InNa₂PS₄ [I-42m, No. 121] by GGA-PBEsol -> formation energy per atom -0.7 eV/atom
Ni2CuZn5 [I4/mmm] by MACE-MPA-0 (machine-learned potential) -> formation energy per atom -0.2 eV/atom
TlTeO₃F [P2₁/m, No. 11] by GGA-PBEsol -> formation energy per atom -1.1 eV/atom
Mg2HgZnS4 [I-42m] by vdW-DF2 -> formation energy per atom -1.1 eV/atom
LaCa₂C₂ [R-3m, No. 166] by RPA@r2SCAN -> formation energy per atom 0.3 eV/atom
AlGa₂InAs₄ [Pmm2, No. 25] by GGA-PBEsol -> formation energy per atom -0.3 eV/atom
SnCd₄Te₅ [R-3m, No. 166] by r2SCAN+rVV10 -> formation energy per atom -0.4 eV/atom
TiW₃C₂Si₂ [P3m1, No. 156] by PET-OMat-S (machine-learned potential) -> formation energy per atom -0.2 eV/atom
Al4Sb3As [Pm-3m] by GGA-PBEsol -> formation energy per atom 0.0 eV/atom
PtSr₂Se [P4/mmm, No. 123] by r²SCAN -> formation energy per atom -1.5 eV/atom
ZrSi₂C₃ [Imm2, No. 44] by HSE -> formation energy per atom -0.1 eV/atom
RuNbVTa [Imma, No. 74] by optPBE-vdW -> formation energy per atom -0.2 eV/atom